Task: estimate the r2SCAN result for tetragonal Ba2AgZn4Ga3 (space group P-4m2).
Answer: imaginary dielectric function ε_2 (interband only) at 0.5 eV 78, imaginary dielectric function ε_2 (interband only) at 0.75 eV 47, imaginary dielectric function ε_2 (interband only) at 1 eV 34, imaginary dielectric function ε_2 (interband only) at 1.25 eV 25, imaginary dielectric function ε_2 (interband only) at 1.5 eV 20 and imaginary dielectric function ε_2 (interband only) at 2 eV 20

Task: estimate the r2SCAN result for rhombohedral Ca3Ta3WN8 (space group R-3m).
Answer: imaginary dielectric function ε_2 (interband only) at 3 eV 7.2 and imaginary dielectric function ε_2 (interband only) at 5 eV 4.0

Q: What does r2SCAN give for tetragonal Y2Rh5SiB2 (space group P4/mbm)?
A: The imaginary dielectric function ε_2 (interband only) at 3 eV is 13 and the imaginary dielectric function ε_2 (interband only) at 5 eV is 11.

Task: estimate the r2SCAN result for hexagonal Y3IrAl3Sn2 (space group P-62m).
Answer: imaginary dielectric function ε_2 (interband only) at 0.5 eV 12, imaginary dielectric function ε_2 (interband only) at 0.75 eV 7.6, imaginary dielectric function ε_2 (interband only) at 1 eV 11, imaginary dielectric function ε_2 (interband only) at 1.25 eV 13, imaginary dielectric function ε_2 (interband only) at 1.5 eV 15 and imaginary dielectric function ε_2 (interband only) at 2 eV 18